Simulation summary

DFT-HSE06 gives SnTiSi2O8 (space group P3) (ordering with P3 symmetry, 50% of pairs unlike) (remark: doubtful: it includes the strain energy of another functional's geometry) an energy relative to the P3 order with 25% unlike pairs of -9.980 meV/atom.